Al(N(CH3)2)Cp adsorbed on Al-terminated D023-ZrAl3(110) by rev-vdW-DF2 → net charge of the adsorbed species by Bader analysis -0.70 e, work function change upon adsorption at one adsorbate per 1.47 nm² -0.62 eV, highest harmonic vibrational frequency of the adsorbate 3140 cm^-1
Co(iPr-dad)2 adsorbed on Co/Si-terminated CoSi(100) precovered with 2.6 CH3 per nm², 1.56 nm² cell, iPr-dad: 1,4-diisopropyl-1,4-diazabutadiene by rev-vdW-DF2 (remark: the program warned about an electronic state) → net charge of the adsorbed species by Bader analysis -0.04 e, work function shift upon adsorption -0.73 eV, highest harmonic vibrational frequency of the adsorbate 3099 cm^-1